First-principles data

Crystal	Space group	Theory	Result
TiSnS3	#62	r²SCAN+rVV10	density 4.06 g/cm³; energy above competing phases -1 meV/atom; cohesive energy 4.64 eV/atom
double perovskite Ba2CdWO6	Fm-3m	HSE06 hybrid DFT	computed least direct gap 4.80 eV; density 7.60 g/cm³; energy above competing phases -27 meV/atom
SrNi2O2	#141	r2SCAN meta-GGA	energy of formation -1.4 eV per atom
YbAuAs	#194	r2SCAN meta-GGA	net moment 0.0 μB per atom
Li2Au2P2S6	#12	HSE06 hybrid DFT	computed band gap 3.1 eV
NiSe3I2	#2	HSE06 hybrid DFT	computed least direct gap 1.60 eV
LiLuMo2O8	#82	r²SCANh	net moment 0.0 μB per atom
PtAsS	#198	r2SCAN meta-GGA	net moment 0.0 μB per atom
Hf2NiCu	#38	GGA-PBE	density 11.84 g/cm³; energy above competing phases 42 meV/atom; cohesive energy 5.57 eV/atom; states at Fermi level 1.02 per eV per atom
S3I	#12	r²SCAN+D4	density 2.86 g/cm³
FeCr2Te4	#12	r2SCAN meta-GGA	density 6.51 g/cm³; energy above competing phases 52 meV/atom; cohesive energy 3.27 eV/atom; states at Fermi level 0.30 per eV per atom
LiTiCl3	#22	r²SCAN+U+rVV10	density 2.52 g/cm³; energy above competing phases 25 meV/atom
B2CO	I-4m2	r2SCAN meta-GGA	net moment 0.0 μB per atom
Cu4IBr3	#38	r²SCAN+rVV10	net moment 0.0 μB per atom
La4N2S3	#12	GGA-PBE	density 4.94 g/cm³; energy above competing phases -50 meV/atom; cohesive energy 6.00 eV/atom
Th2NF5	I41/amd	r²SCAN+rVV10	net moment 0.0 μB per atom